First-principles data

Within DFT (r2SCAN), the recoil ejection of Cl from the surface of (100) face of silicon, 2×1 reconstructed and covered with one hydrogen per dimer atom, after gaining 0.8 HCl units per square nanometer (outermost Cl atom with 1 Cl-Si bond to the surface, recoil along the outward surface normal, 1.18 nm² cell, 0 K) is found to have a length of the Cl-Si bond anchoring it to the surface prior to recoil of 2.08 angstrom and a Bader charge on the kicked Cl atom before the kick of -0.76 e.